Computed values

compound & space group & case & functional & result \\
\hline
trigonal TaMoS3Te & #156 & +2% biaxial (0001) strain at constant perpendicular cell length & r²SCAN+D3(BJ) & spin polarisation of the electronic states near the Fermi level -21.80 %; maximum atom-resolved spin moment 0.354 μ_B; strain energy 9.745 meV atom⁻¹; avg. in-plane stress (+ = tension) 3.844 GPa \\
monoclinic AgAuS & #11 & ε_biax = +2% in the (100) plane & r²SCANh & calculated bandgap energy 0.81 eV \\
rhombohedral Ga2NAs & #160 & external pressure of 3 GPa & LDA & near-Fermi-level density of states (DOS, window half-width ≈ 0.2 eV) 0.131 states/eV per atom \\
hexagonal Pt5In & #189 & ε_biax = -1.6% in the (0001) plane & HSE & near-Fermi-level density of states (DOS, window half-width ≈ 0.2 eV) 0.662 states/eV per atom; strain energy 9.182 meV atom⁻¹; avg. in-plane stress (+ = tension) -6.470 GPa \\